PBEsol on r2SCAN geometries run on HfC in Fm-3m, Re migration by the interstitial mechanism (remark: not checked against measurements) finished: migration barrier (in all three dimensions) = 0.49 eV, solution energy at the highest saddle (against bulk Re) = 10.63 eV
PBEsol run on diffusion of the pair of substitutional Ag and a vacancy on Al sites along the Σ5 (310)[001] symmetric tilt grain boundary in L12 Al3Sc (remark: not checked against measurements) finished: segregation energy from the same defect in bulk Al3Sc (negative if bound) = -1.49 eV
PBE0-D3(BJ)/SMD//B3LYP-D4 run on Si–Si hydrolysis of SiH2(OH)-SiH3 (silicon cluster model, aqueous, NH3-assisted), 1 M etchant, 3 more waters treated explicitly, associative channel (remark: this method missed its lab check) finished: Gibbs energy of the product complex relative to the separated reactants (25 °C) = -72.4 kJ/mol
r2SCAN run on amorphous In-Zn mixed oxide with a molar In-to-Zn ratio of 1:5, O atom (bonded to 4 Zn; 2.39 Å from the defect) at interstitial H (charge -1; as H on metal; nearest metals Zn at 1.7 Å, Zn at 1.8 Å, Zn at 2.2 Å, Zn at 2.7 Å and Zn at 2.7 Å) (remark: not checked against measurements; a learned potential made the glass; usually not the lowest form at this charge; without the cell's charged background, about 0.2 eV higher per unit of positive charge; with the core hole its sign may differ) finished: initial-state O 1s binding-energy shift (relative to its element's mean in the defect-free film) = -0.42 eV, initial-state O 1s binding-energy shift (relative to the same atom without the defect) = -0.50 eV